DFT results

ScNbGe, (001)-oriented film, around 7 Å in thickness, indices relative to the ordered structure's axes, outermost Sc exchanged for Sb | LDA | vacuum work function: 4.02 eV
Sr₅Ca(010) in Pmmn, 18.7 Å thin film | HISS | vacuum work function: 2.63 eV
Pt₃Te₈(0001) in R3̄, 7.2 Å thin film | rVV10 | vacuum work function: 4.77 eV
YMn₂Si₂(100) in I4/mmm, 3.8 Å thin film | PBEsol | vacuum work function: 4.34 eV
PdTeSe(010) in P2₁/m, 5.9 Å thin film | HSE06 | vacuum work function: 5.27 eV
Pt4ZnAl3 in I4/mmm, (100) surface, 10.0 Å film | vdW-DF3-opt1 | vacuum work function: 5.13 eV
IrCoCuAl(110) in F4̄3m, 4.1 Å thin film | HSE03 | vacuum work function: 4.71 eV
Sc₂SbSe(112̄0) in R3̄m, 9.9 Å thin film | r2SCAN | vacuum work function: 3.58 eV